We ran r2SCAN on the (10-11) facet of Ti<sub>5</sub>Si<sub>3</sub>C (#193) and found that its γ<sub>surf</sub> is 2.29 J/m².
When the copper scandium aluminum oxide Cu<sub>3</sub>Sc<sub>2</sub>AlO<sub>6</sub> (#167) is calculated with r2SCAN, the smallest principal value of the conduction-band effective mass tensor is 1.57 m_e, the effective electron mass m<sub>n</sub>* in the direction of largest mass is 3.56 m_e, the splitting between the lowest and next conduction bands at the conduction band minimum is 0.04 eV, the minimum interband spacing to the next-higher band over near-edge electron states is 0.00 eV, the energy separation between the CBM and the opposite-spin conduction band edge is 0.00 eV and the effective hole mass m<sub>h</sub>* along the direction of smallest mass is 2.77 m_e.